Calculations on I_Se (site 2 of 4) in TiMo3Se8 (P-6m2) (1 out of 24) with GFN1-xTB (tight binding) yield a density of states within about 0.4 eV of the Fermi energy of 0.437 states/eV per atom.

Calculations on Lu_Sc (site 2 of 2) in Sc3S4 (Cmmm) (1 out of 12) with GGA-PBEsol yield a density of states within about 0.4 eV of the Fermi energy of 0.269 states/eV per atom.

Calculations on Ag_Ni (12-fold site) in Ni5InP (P4/mmm) (1 out of 20) with vdW-DF-cx yield a density of states within about 0.4 eV of the Fermi energy of 0.420 states/eV per atom.

Calculations on F_i^{0} in LiVF4 (Cmmm) (24-site supercell) with r²SCAN yield a density of states within about 0.4 eV of the Fermi energy of 0.226 states/eV per atom, a near-EF spin polarization of 100 %, a total magnetic moment per cell of 7 μB and a maximum atom-resolved spin moment of 1.721 μB.